DFT results

Calculations on a Zn atom (bonded to 4 O; 3.91 Å from the defect) at an O vacancy holding two H (charge +2; as one H on metal and a hydroxyl; the missing O was bonded to 1 Ga and 3 Zn; nearest metals Zn at 1.7 Å, Zn at 2.0 Å, Zn at 2.9 Å, Ga at 3.0 Å and Zn at 3.1 Å) in amorphous Ga-Zn oxide (Ga:Zn = 1:2) with LAK on r²SCAN geometries (remark: such values missed their lab check; a learned potential made the glass; includes a lasting rearrangement of the glass) yield a ⁶⁷Zn quadrupole coupling constant (C_Q) of 17.4 MHz.

Calculations on a Zn atom (bonded to 4 O; 3.89 Å from the defect) at an O vacancy with one H 2.2 Å away (charge -1; as H on metal; the missing O was bonded to 2 Ga and 2 Zn; the metals nearest to the vacant site are Ga at 1.4 Å, Ga at 1.6 Å, Zn at 2.1 Å, Zn at 2.6 Å and Zn at 2.7 Å) in amorphous ternary oxide containing gallium and zinc in a mole ratio of 1 to 1 with HSE06 on r²SCAN geometries (remark: such values missed their lab check; a learned potential made the glass; metals trap two of the electrons) yield a ⁶⁷Zn quadrupole coupling constant (C_Q) of 34.9 MHz.

With LAK on r²SCAN geometries, we obtain for a Zn atom (bonded to 4 O; 3.72 Å from the defect) at an O vacancy (charge 0; the missing O was bonded to 1 In and 3 Zn; nearest metals Zn at 1.7 Å, In at 1.8 Å, Zn at 2.1 Å, Zn at 2.2 Å and Zn at 3.2 Å) in amorphous ternary oxide containing indium and zinc in a mole ratio of 1 to 5 (remark: such values missed their lab check; a learned potential made the glass; includes a lasting rearrangement of the glass) a ⁶⁷Zn quadrupole coupling constant (C_Q) of 21.1 MHz.

With DFT (r2SCAN), we obtain for a Zn atom (bonded to 4 O; 4.00 Å from the defect) at an O vacancy (charge +2; the missing O was bonded to 1 Ga and 2 Zn; nearest metals Zn at 1.8 Å, Ga at 2.4 Å, Zn at 2.5 Å, Zn at 2.7 Å and Ga at 2.8 Å) in amorphous indium gallium zinc oxide with an atomic ratio of In:Ga:Zn = 1:3:6 (remark: such values missed their lab check; a learned potential made the glass; includes a lasting rearrangement of the glass) a ⁶⁷Zn quadrupole coupling constant (C_Q) of -23.5 MHz and a η$_Q$ of 0.73.

Calculations on a Zn atom (bonded to 4 O; 3.30 Å from the defect) (the lower in coupling of 2 such) at an O vacancy holding one H (charge -1; as H on metal; the missing O was bonded to 1 Ga and 3 Zn; nearest metals Ga at 1.6 Å, Zn at 1.7 Å, Zn at 2.1 Å, Zn at 2.2 Å and Zn at 3.0 Å) in amorphous ternary oxide containing gallium and zinc in a mole ratio of 1 to 5 with HSE06 on r²SCAN geometries (remark: such values missed their lab check; a learned potential made the glass; it may ionize in a larger cell; metals trap two of the electrons, and in HSE06 such forms are almost never as stable as charge +1) yield a ⁶⁷Zn quadrupole coupling constant (C_Q) of -19.0 MHz.

Calculations on a Zn atom (bonded to 4 O; 2.56 Å from the defect) at interstitial H (charge -1; as a hydroxyl; nearest metals Zn at 2.5 Å, Zn at 2.6 Å, Zn at 2.6 Å, Zn at 2.6 Å and In at 2.7 Å) in amorphous In-Ga-Zn oxide (In:Ga:Zn = 1:1:2) with DFT (r2SCAN) (remark: such values missed their lab check; a learned potential made the glass; it may ionize in a larger cell; metals trap two of the electrons, and in HSE06 such forms are almost never as stable as charge +1; includes a lasting rearrangement of the glass) yield a ⁶⁷Zn quadrupole coupling constant (C_Q) of 26.9 MHz and a η$_Q$ of 0.45.

With DFT (r2SCAN), we obtain for a Zn atom (bonded to 4 O; 3.60 Å from the defect) at an O vacancy (charge +2; the missing O was bonded to 1 In and 3 Zn; nearest metals Zn at 1.9 Å, Zn at 2.3 Å, In at 2.3 Å, Zn at 2.6 Å and Zn at 2.9 Å) in amorphous In-Zn oxide (In:Zn = 1:2) (remark: such values missed their lab check; a learned potential made the glass; the sign means little, as η is near 1) a ⁶⁷Zn quadrupole coupling constant (C_Q) of 21.9 MHz and a η$_Q$ of 0.97.

With DFT (r2SCAN), we obtain for a Zn atom (bonded to 4 O; 3.72 Å from the defect) (the higher in coupling of 2 such) at an O vacancy (charge +2; the missing O was bonded to 2 In and 2 Zn; nearest metals In at 2.3 Å, In at 2.6 Å, Zn at 2.7 Å, Zn at 3.0 Å and Zn at 3.1 Å) in amorphous indium gallium zinc oxide with an atomic ratio of In:Ga:Zn = 2:1:3 (remark: such values missed their lab check; a learned potential made the glass) a ⁶⁷Zn quadrupole coupling constant (C_Q) of 28.4 MHz and a η$_Q$ of 0.11.